a-InGaZnO (In:Ga:Zn = 3:1:2), H atom (neighbours Zn at 1.68 Å (which has 3 O), In at 1.83 Å (5 O); nearest O at 2.51 and 2.55 Å) at an O vacancy holding one H (charge -1; as H on metal; the missing O was bonded to 3 In and 1 Zn; nearest metals Zn at 1.7 Å, In at 2.1 Å, In at 2.4 Å, In at 2.5 Å and In at 3.5 Å); HSE06 on r²SCAN geometries (remark: such values missed their lab check, which had only other elements; a learned potential made the glass; it may ionize in a larger cell; metals trap two of the electrons, and in HSE06 such forms are almost never as stable as charge +1); ²H quadrupole coupling C_Q (eQV_zz/h) 0.057 MHz; electric field gradient asymmetry parameter 0.59
HBr adsorbed on amorphous SiO₂ functionalized with Si-CH₃ groups at 4.1 per nm², associative (non-dissociative) adsorption at 0.69 nm⁻²; RPBE-D3//r²SCAN+rVV10 (remark: not checked against measurements; one small patch, and a learned potential made the glass); adsorption energy (negative if bound) -0.38 eV
O vacancy near the Si(001)/SiO₂ boundary (model no. 2), 1.4 Å into the Si from interface 1, total charge 0, reaction: Si-Si + HF → Si-F + H-Si; r²SCAN + harmonic transition-state theory (remark: one path at one site in one model; may include a change elsewhere in the stack; only H's modes are counted; no tunnelling; not checked against measurements); k_f,H/k_f,D at 125 °C 5.0; k_f,H/k_f,D at 400 °C 2.7; reverse H/D kinetic isotope effect at 125 °C 2.5; reverse H/D kinetic isotope effect at 400 °C 1.9
amorphous InGaZnO4, Ga atom (bonded to 4 O; 2.81 Å from the defect) at an O vacancy holding one H (charge -1; as H on metal; the missing O was bonded to 2 In and 1 Zn; nearest metals In at 2.0 Å, In at 2.1 Å, Zn at 2.4 Å, Ga at 2.8 Å and Ga at 2.9 Å); HSE06 on r²SCAN geometries (remark: such values missed their lab check; a learned potential made the glass; metals trap two of the electrons, and in HSE06 such forms are almost never as stable as charge +1); gallium-71 quadrupolar coupling C_Q -19.4 MHz
clean Si(001)-2×1 at an in-plane strain of +1.5%, reaction S (adatom) + Si (top layer) → S (top layer) + Si (adatom) (an adatom's exchange into the top layer), in-plane supercell area 2.44 nm²; transition-state theory on RPBE//r²SCAN+rVV10 (remark: not checked against measurements; a bare dimer is flat rather than buckled in some state; a higher saddle may lie on the way; a structure isn't fully relaxed; its electronic state is in doubt; on this stretched face a flat dimer may be lower; the path was followed in a higher electronic state); log k (base 10, s⁻¹), 400 °C 0.4; log k (base 10, s⁻¹), 600 °C 3.4; log k (base 10, s⁻¹), 800 °C 5.2; log k (base 10, s⁻¹), 1000 °C 6.5
silicon (100) surface, 2×1 dimer reconstruction, with one hydrogen atom on each dimer atom, reaction butanal → C4H8O(H)* (in which the surface's Si-H bond parts, with what it took from the surface in brackets), supercell area 1.18 nm², p_gas = 10 Pa; transition-state theory on r²SCAN+rVV10 (remark: this method missed its lab check on sticking probabilities; with estimated vibrations); log10 of the net rate per site in s⁻¹ at 150 °C, for this reaction in the absence of competing ones -11.3; log10 of the net rate per site in s⁻¹ at 250 °C, for this reaction in the absence of competing ones -9.3; log10 of the net rate per site in s⁻¹ at 350 °C, for this reaction in the absence of competing ones -7.9; log10 of the net rate per site in s⁻¹ at 450 °C, for this reaction in the absence of competing ones -6.9
aqueous cleavage of the B-O bond of B(OH)2-OSi(OH)3 (a cluster model of borosilicate glass) by acetic acid, 1 M etchant, 3 more waters treated explicitly, associative channel; r²SCAN-D4/SMD//B3LYP-D4 (remark: this method missed its lab check); effective activation Gibbs energy at 25 °C (maximum rise above the lowest preceding minimum, reactants included) 57.7 kJ mol⁻¹; per-bond log10 TST rate (rate in s⁻¹) for 1 M etchant at T = 25 °C 2.7
amorphous In-Ga-Zn oxide (In:Ga:Zn = 5:1:6), Zn atom (bonded to 4 O; 3.93 Å from the defect) at an O vacancy holding one H (charge +1; as H on metal; the missing O was bonded to 4 In; nearest metals In at 1.9 Å, In at 2.3 Å, In at 2.3 Å, In at 2.4 Å and In at 3.8 Å); DFT-r2SCAN (remark: not checked against measurements; a learned potential made the glass; without the cell's charged background, about 0.2 eV higher per unit of positive charge; with the core hole its sign may differ); initial-state chemical shift of the Zn 1s binding energy from its mean in the defect-free film 0.09 eV; initial-state Zn 1s core-level shift (CLS) from the same atom's binding energy in the pristine structure 0.17 eV
initially clean β-Si₃N₄(10-10) surface after adsorption of 6.8 HF molecules per nm², removal of one surface atom as SiF4(g), 1.32 nm² slab cell; rev-vdW-DF2//r²SCAN+rVV10 (remark: not checked against measurements; a rebuilt layer, which a real surface needn't reach; an upper bound); energy of removal at the most favourable site found, using surface ligands where any are needed 5.18 eV
isolated slab with 5 metal-atom layers built from bulk P21/c ZrO₂ in the (101) orientation, clean surface; r²SCAN on r²SCAN+rVV10 geometries (remark: not checked against measurements); surface energy γ (mean of both faces) 1.68 J/m2; energy with respect to the bulk monoclinic (P21/c) phase 871.3 meV per cation; vacuum-level difference ΔE_vac between the two sides (absolute value) 0.00 eV
scission of chemisorbed SiF₂I₂ into adsorbed SiF₂I and adsorbed I on CsCl-type RuSi(110) with Ru/Si termination; RPBE//rev-vdW-DF2 (remark: it probably has a faster way to split); apparent activation energy relative to the gas-phase reactant 0.54 eV
bare Mo(110), Cl atom (bonded to Ta) of intact adsorbed TaCl5, coverage 0.89 per nm²; r²SCAN ΔSCF on r²SCAN+rVV10 geometries (remark: not checked against measurements; at best metastable, as a reacted form is lower); initial-state part of the Cl 2p3/2 shift (relative to Cl bonded to Ta in gaseous TaCl5, 2.27 Å from its heavy neighbour, after adding the adsorbate-free surface's work function) -2.21 eV